DFT results

Q: What does r2SCAN give for Pt₂ThAs (Pnma, No. 62)?
A: The average volume per atom is 21.2 Å3/atom.

Task: estimate the r2SCAN result for In₃NiCu₄Te₈ (P4̄, No. 81).
Answer: net spin moment 0.00 μB per atom

Task: estimate the r2SCAN result for a neutral indium vacancy (VIn) in In₂Si₂O₅ (Fm3̄m, No. 225) (In-rich growth conditions).
Answer: E_form 1.06 eV

Q: What does r2SCAN give for V₂Rb₄O₇ (C2/m, No. 12)?
A: The mass density is 3.69 g/cc, the ΔE vs. competing phases is -13 meV per atom and the cohesive energy (E_coh) is 4.94 eV per atom.

Q: What does r2SCAN+rVV10 give for PdP₄F₁₂ (I4̄3m, No. 217)?
A: The mass density is 2.91 g/cc, the ΔE vs. competing phases is 13 meV per atom and the cohesive energy (E_coh) is 4.18 eV per atom.

Task: estimate the r2SCAN result for SnZnN₂ (Pmc2₁, No. 26).
Answer: formation energy from the elements -0.09 eV per atom

Q: What does r2SCAN give for CoFeCaSi₂ (I4̄m2, No. 119) (remark: the magnetic order is undecided)?
A: The site magnetic moment (max.) is 1.55 μB, the saturation magnetisation μ_0M_s is 0.00 T and the magnitude of the spin polarization at the Fermi level is 0.00 %.

Task: estimate the r2SCAN result for the (131) Sn₆PdY₂ surface (Cmmm, No. 65).
Answer: work function 4.01 eV

Q: What does r2SCAN give for the (100) ScIn₃P₄O₁₆ surface (P4̄m2, No. 115)?
A: The surface energy is 0.68 J m⁻².

Task: estimate the r2SCAN result for Mo₃Lu₂O₁₂ (P4̄2₁m, No. 113).
Answer: formation energy from the elements -2.69 eV per atom

Task: estimate the r2SCAN result for K2CdGeO4 (I-42m).
Answer: net spin moment 0.00 μB per atom

Task: estimate the HSE06 result for CaThP₂O₈ (Pc, No. 7).
Answer: theoretical minimum vertical gap between the valence and conduction bands 6.75 eV

Q: What does the study of adsorption in HSE06+D4 (starting from r2SCAN's structures) give for the (100) surface of MgMo9Zn7Al18Ge (P1)?
A: The adsorption energy of hydrogen from HSE06 with the D4 dispersion correction is -0.87 eV, the adsorption energy of nitrogen from HSE06 with the D4 dispersion correction is -1.80 eV and the ΔE_H* − ΔE_N* at the HSE06-D4 level is 0.93 eV.

Q: What does r2SCAN give for Ti₁₂Na₇O₂₈ (Pm, No. 6)?
A: The shear modulus of elasticity is 42 GPa and the Young's modulus E is 109 GPa.

Task: estimate the r2SCAN result for Pd13Be11Ga2 (Cmmm).
Answer: formation energy from the elements -0.56 eV per atom

Task: estimate the r2SCAN result for TlIn11Th2(BO3)14 (R-3).
Answer: mass density 5.75 g/cc and cohesive energy (E_coh) 5.94 eV per atom

Task: estimate the r2SCAN+U result for a neutral oxygen vacancy (VO) in Co₂La₂CaSi₃O₁₂ (I4₁/acd, No. 142).
Answer: change in total cell magnetization due to one vacancy 0.00 μB

Task: estimate the DD-r2SCANH with spin-orbit coupling result for olivine-type CaYGaO4 (Pnma).
Answer: theoretical electronic band gap 6.81 eV

Q: What does HSE06 give for Ca3Cd2O5 (C2/m)?
A: The theoretical minimum vertical gap between the valence and conduction bands is 3.98 eV.

Task: estimate the r2SCAN+rVV10 result for RaCO3 (Pmmn).
Answer: average volume per atom 14.0 Å3/atom

Task: estimate the r2SCAN result for the (021) Sn₇Ga₁₆NiO₄₀ surface (Pmm2, No. 25) (NM calculation).
Answer: surface energy 0.97 J m⁻²

Q: What does r2SCAN+rVV10 give for In₆Pd₇IrMgLi₉ (P2, No. 3)?
A: The mass density is 7.54 g/cc, the ΔE vs. competing phases is 17 meV per atom, the cohesive energy (E_coh) is 3.47 eV per atom and the total DOS at the Fermi energy is 0.36 per eV per atom.

Task: estimate the r2SCAN result for Al₂TeS₄ (P4/mcc, No. 124).
Answer: average volume per atom 24.8 Å3/atom

Task: estimate the the study of a defect (r2SCAN, against HSE06's band edges, with one trapped carrier's self-interaction removed) result for N on O's site in Ag3SO4 (Fm-3m).
Answer: defect formation energy at mid-gap under the most favorable growth conditions 3.02 eV

Q: What does r2SCAN give for the (102̄) Na₆B₂O₇ surface (Pc, No. 7)?
A: The surface energy is 0.42 J m⁻².

Task: estimate the r2SCAN result for NbO₂Cl (P4/n, No. 85).
Answer: theoretical minimum vertical gap between the valence and conduction bands 2.70 eV

Task: estimate the r2SCAN result for Cu₄ScY (F4̄3m, No. 216).
Answer: average volume per atom 15.8 Å3/atom

Q: What does r2SCAN+rVV10 give for Zr₂O₃Te (Pca2₁, No. 29)?
A: The formation energy from the elements is -3.08 eV per atom.

Experiment gives MoK2O4 (monoclinic, C2/m) a density of 3.105 g/cm³ (X-ray powder diffraction).
Task: estimate the r2SCAN+rVV10 result for MoK₂O₄ (Fd3̄m, No. 227).
Answer: mass density 3.31 g/cc and cohesive energy (E_coh) 5.01 eV per atom

Task: estimate the r2SCAN result for AlCu₃Pd₆ (P2₁/m, No. 11).
Answer: average volume per atom 13.8 Å3/atom

Task: estimate the r2SCAN+rVV10 result for the (100) In₃₁TiP₃₂ surface (P4̄3m, No. 215).
Answer: surface energy 1.18 J m⁻²

Q: What does r2SCAN give for ordered Sr₂ZrGe₀.₅Si₀.₅O₆ (R3̄, No. 148)?
A: The shear modulus of elasticity is 105 GPa and the Young's modulus E is 266 GPa.